DFT results

Compound & Space group & System & Functional & Result \\
\hline
LiMgSn & P63/mmc & on the lattice of LiHgSn & PBE & avg. NN distance r$_{NN}$ 3.006 Å; mean bond length between the Mg site and its 3 nearest neighbours 2.874 Å \\
monoclinic ordered MoS$_{1.75}$Se$_{0.25}$ & Pm & -4.5% biaxial strain in the (001) plane, other dimensions held & HSE06@PBE & calculated minimum vertical band gap 1.443 eV \\